First-principles data

elementary step CH<sub>3</sub>CH(CH<sub>3</sub>)OH* → CH<sub>3</sub>CH(CH<sub>2</sub>)OH* + H* on PF<sub>3</sub>-covered Ru(0001) with 2.9 preadsorbed PF<sub>3</sub> per nm², slab area 1.02 × 10⁻¹⁴ cm² per cell by harmonic transition-state theory on rev-vdW-DF2 (remark: this method missed its lab check on clean surfaces' barriers; any barrier to entering the layer is left out; may be too fast, as any rise to the separated fragments isn't counted) => log10 of the reactive sticking probability at 300 °C, assuming no blocking by the layer -0.1